CuCl2 (001), ligand transfer Cl* + HCOOH → HCOO* + HCl, which hands HCOO to a top Cu atom (originally bonded to 4 Cl), surface area of 1.67 nm² per cell by transition-state theory on r2SCAN+rVV10 (remark: this method missed its lab check on barriers; a lower magnetic state may exist; the saddle may be that of another motion) => log10 of the rate in s⁻¹ at which a free site reacts over the barrier with the gas at 1 Torr, 150 °C -19.3, log10 of the rate in s⁻¹ at which a free site reacts over the barrier with the gas at 1 Torr, 250 °C -15.3, log10 of the rate in s⁻¹ at which a free site reacts over the barrier with the gas at 1 Torr, 350 °C -12.6, log10 k (k in s⁻¹) at 150 °C, starting from the adsorbed state -11.5, log10 k (k in s⁻¹) at 250 °C, starting from the adsorbed state -7.2, log10 k (k in s⁻¹) at 350 °C, starting from the adsorbed state -4.2
Si(100)-(2×1), with one F on each dimer atom, etch step (*Si)2(*SiF)Si• + NF3(g) → (*Si)2(*SiF)SiF + NF2(g) (the dangling bond taking F from NF3), 1.18 nm² cell by transition-state theory on RPBE//r2SCAN+rVV10 (remark: r2SCAN+rVV10 missed its lab check on barriers; semilocal DFT tends to lower or remove radicals' barriers) => log base 10 of the number of barrier crossings per second per open site from the gas at 25 °C and 1 Torr -1.0, log base 10 of the number of barrier crossings per second per open site from the gas at 250 °C and 1 Torr 0.7, log base 10 of the number of barrier crossings per second per open site from the gas at 600 °C and 1 Torr 1.8
α-cristobalite SiO2(101) with 4.9 ≡Si-OH per nm² (one OH per surface Si bearing it), etch step (*CH2)(*O)2SiF + CH3F(g) → (*O)2SiF2 + *CH2(CH3) (CH3F breaking the Si-C back bond; CH2 in place of one of the site's O neighbours), surface area of 1.63 nm² per cell by transition-state theory on rev-vdW-DF2//r2SCAN+rVV10 (remark: r2SCAN+rVV10 missed its lab check on barriers) => log10 of the rate in s⁻¹ at which a free site reacts over the barrier with the gas at 1 Torr, 25 °C -44.2, log10 of the rate in s⁻¹ at which a free site reacts over the barrier with the gas at 1 Torr, 250 °C -24.3, log10 of the rate in s⁻¹ at which a free site reacts over the barrier with the gas at 1 Torr, 600 °C -13.5, log10 k (k in s⁻¹) at 25 °C, starting from the adsorbed state -38.8, log10 k (k in s⁻¹) at 250 °C, starting from the adsorbed state -17.2, log10 k (k in s⁻¹) at 600 °C, starting from the adsorbed state -5.6
Si(110) with H termination away from the reaction site, reaction PH3(g) → PH2* + H* (dissociative adsorption; PH2 goes to the Si atom and H to the Ge atom) at two bonded surface atoms (bare Si and bare Ge), A = 1.25 nm² per surface cell by transition-state theory on HSE06-D3(BJ)//r2SCAN+rVV10 with a CCSD(T) cluster correction (remark: r2SCAN+rVV10 missed its lab check on barriers) => decadic logarithm of the rate per available site in 1/s, from the gas phase over the barrier, at 1 Torr and 400 °C 2.9, decadic logarithm of the rate per available site in 1/s, from the gas phase over the barrier, at 1 Torr and 600 °C 2.8, decadic logarithm of the rate per available site in 1/s, from the gas phase over the barrier, at 1 Torr and 800 °C 2.7, decadic logarithm of the rate per available site in 1/s, from the gas phase over the barrier, at 1 Torr and 1000 °C 2.7, log10 k (s⁻¹) for barrier crossing from the adsorbed state, 400 °C 6.4, log10 k (s⁻¹) for barrier crossing from the adsorbed state, 600 °C 7.8
otherwise Cl-passivated Ge(001)-2×1 surface, reaction SiH2Cl2(g) → SiH2Cl* + Cl* (dissociative adsorption) at the two atoms of one dimer (bare Ge and bare Ge), A = 2.56 nm² per surface cell by transition-state theory on rev-vdW-DF2//r2SCAN+rVV10 (remark: r2SCAN+rVV10 missed its lab check on barriers) => decadic logarithm of the rate per available site in 1/s, from the gas phase over the barrier, at 1 Torr and 300 °C -0.2, decadic logarithm of the rate per available site in 1/s, from the gas phase over the barrier, at 1 Torr and 400 °C 0.0, decadic logarithm of the rate per available site in 1/s, from the gas phase over the barrier, at 1 Torr and 500 °C 0.1, log10 k (s⁻¹) for barrier crossing from the adsorbed state, 300 °C 5.8, log10 k (s⁻¹) for barrier crossing from the adsorbed state, 400 °C 6.7, log10 k (s⁻¹) for barrier crossing from the adsorbed state, 500 °C 7.4
β-Si3N4(0001) bearing 6.0 NH2 groups and 6.0 NH groups per nm², reaction N-SiH3* + NH3 → N-SiH2(NH2)* + H2 (co-reactant's ligand exchange; following N-H* + SiH3(NiPr2) → N-SiH3* + HNiPr2; the grafted Si is bonded to one NH of the surface), A = 1.50 nm² per surface cell by transition-state theory on ωB97M-V//r2SCAN+rVV10 with a CCSD(T) cluster correction (remark: r2SCAN+rVV10 missed its lab check on barriers) => decadic logarithm of the rate per available site in 1/s, from the gas phase over the barrier, at 1 Torr and 100 °C -16.9, decadic logarithm of the rate per available site in 1/s, from the gas phase over the barrier, at 1 Torr and 200 °C -13.3, decadic logarithm of the rate per available site in 1/s, from the gas phase over the barrier, at 1 Torr and 300 °C -10.9, decadic logarithm of the rate per available site in 1/s, from the gas phase over the barrier, at 1 Torr and 400 °C -9.2, log10 k (s⁻¹) for barrier crossing from the adsorbed state, 100 °C -10.5, log10 k (s⁻¹) for barrier crossing from the adsorbed state, 200 °C -6.3
(0001)-oriented 4H-SiC in which every outermost silicon atom carries one hydrogen atom, etch step (*C)2SiH2 + H(g) → (*C)SiH3 + *C• (H• breaking the Si-C back bond, from the Si side; once the site has reacted with 1 H2), simulation cell of 0.98 nm² by transition-state theory on r2SCAN+rVV10 (remark: this method missed its lab check on barriers; a lower path may exist; on the hexagonally stacked one of this polytype's two terraces; semilocal DFT tends to lower or remove radicals' barriers) => log base 10 of the number of barrier crossings per second per open site from the gas at 25 °C and 1 Torr 4.8, log base 10 of the number of barrier crossings per second per open site from the gas at 250 °C and 1 Torr 5.0, log base 10 of the number of barrier crossings per second per open site from the gas at 600 °C and 1 Torr 5.2